DFT-LDA run on CdCl2-type NiCl2, isolated sheet, 1L nanosheet finished: ionization potential = 6.37 eV
HSE06@PBE run on Hf3SSe5 (Cm), sheet, 1 layer finished: ionization potential = 6.02 eV